Calculated properties

Calculations on TaGa₃ (I4/mmm) (biaxially strained by -1.2% in the (001) plane) with r2SCAN meta-GGA yield a mean in-plane stress σ∥ (positive = tensile) of -4.421 GPa.